[LDA] Cs3PoSe in P-6, Sb substituting for Po (site 2 of 2), 1 in 6: total magnetic moment per cell = 1 Bohr magnetons, largest atomic spin magnetic moment = 0.698 Bohr magnetons
[SCAN+rVV10] Mg2TeCl2 in R-3m, rhombohedral, Sb-on-Te substitution, site fraction 1/7 (remark: doubtful: the moment doesn't fit the electron count, so bands are partly filled on this k-mesh): total magnetic moment per cell = 0.777 Bohr magnetons, largest atomic spin magnetic moment = 0.137 Bohr magnetons
[r2SCAN+rVV10] Li7TaO6 in R3, rhombohedral, Pt-on-Li substitution (site 1 of 3), site fraction 1/28: total magnetic moment per cell = 1 Bohr magnetons, largest atomic spin magnetic moment = 0.560 Bohr magnetons
[r2SCAN+D3(BJ)] 2H-SnS2 in P-3m1, Ta substituting for Sn, 1 in 9 (remark: doubtful): total magnetic moment per cell = 0.999 Bohr magnetons
[r2SCAN] Ba2BiNbO6 in C2/c, monoclinic, Ge-on-Bi substitution, site fraction 1/4: total magnetic moment per cell = 1 Bohr magnetons, largest atomic spin magnetic moment = 0.150 Bohr magnetons
[r2SCAN+rVV10] CuTi2O5 in C2/c, neutral O vacancy (3-fold site), 32-atom cell (remark: doubtful: the moment doesn't fit the electron count, so bands are partly filled on this k-mesh): total magnetic moment per cell = 0.681 Bohr magnetons, largest atomic spin magnetic moment = 0.503 Bohr magnetons
[PBEsol] Sc3GaO6 in R-3, rhombohedral, Pb-on-Sc substitution, site fraction 1/12: total magnetic moment per cell = 0.955 Bohr magnetons, largest atomic spin magnetic moment = 0.175 Bohr magnetons
[r2SCAN+rVV10] BaZrGeO5 in C2/c, monoclinic, Bi-on-Ge substitution, site fraction 1/4: total magnetic moment per cell = 1 Bohr magnetons, largest atomic spin magnetic moment = 0.228 Bohr magnetons
[r2SCAN+rVV10] K2FeC4O4 in Fddd, orthorhombic, Co-on-Fe substitution, site fraction 1/4: total magnetic moment per cell = 1 Bohr magnetons, largest atomic spin magnetic moment = 0.303 Bohr magnetons
[LDA] Mg2V2O7 in C2/m, monoclinic, neutral O vacancy (2-fold site), 33-atom supercell: total magnetic moment per cell = 2 Bohr magnetons, largest atomic spin magnetic moment = 0.829 Bohr magnetons
[r2SCAN+rVV10] CoO8Cl2, S substituting for Cl in a sheet, 1 in 6: total magnetic moment per cell = 10 Bohr magnetons, largest atomic spin magnetic moment = 2.757 Bohr magnetons
[rVV10] MgTiF6 in Fm-3m, cubic, Bi-on-Mg substitution, site fraction 1/4: total magnetic moment per cell = 1 Bohr magnetons, largest atomic spin magnetic moment = 0.298 Bohr magnetons
[PBEsol+SOC] AlBN2 in P-4m2, tetragonal, neutral B vacancy, 32-atom supercell (remark: doubtful: the cell, or its vacuum, may be too small for this result): total magnetic moment per cell = 0.499 Bohr magnetons, largest atomic spin magnetic moment = 0.166 Bohr magnetons
[r2SCAN] RbCaBrI2 in P21/m, monoclinic, S-on-Br substitution, site fraction 1/6: total magnetic moment per cell = 1 Bohr magnetons
[HSE06] Nb2Pt3S6Se4 in P3m1, trigonal, Cr-on-Nb substitution (next to 6 S), site fraction 1/6 (remark: doubtful): total magnetic moment per cell = 3.46 Bohr magnetons
[r2SCAN+D3(BJ)-ATM] Zn4HfSnO8 in P2/m, N substituting for O (next to 2 Sn and 2 Zn), 1 in 16: total magnetic moment per cell = 1 Bohr magnetons, largest atomic spin magnetic moment = 0.551 Bohr magnetons